Calculated properties

| Formula | Case | Method | Remark | X-ray absorption cross-section σ at O K-edge peak 1 of 4 [Mb] | Oxygen K-edge photoabsorption cross section at peak 2 of 4 [Mb] | O K-edge XANES intensity at the top of peak 3 of 4 (as a cross section) [Mb] | Peak absorption cross section σ_peak at the oxygen K edge (4th peak out of 4) [Mb] |
|---|---|---|---|---|---|---|---|
| InGaZnO₄ with an amorphous structure | O atom (neighbours Ga at 1.84 Å (which has 4 O), Zn at 1.91 Å (4 O), Zn at 2.24 Å (4 O), In at 2.27 Å (5 O)), quenched, defect-free, sample ID 2, 1 eV broadening applied, energy calibrant: measured ZnO peak | r²SCAN with half a core hole | not checked against measurements; a learned potential made the glass | 0.94 | 1.18 | 1.12 | 0.44 |